First-principles data

compound	symmetry	method	net magnetic moment [μB/atom]
FePt4PdAs	P4/mmm	DFT (PBEsol)	0.00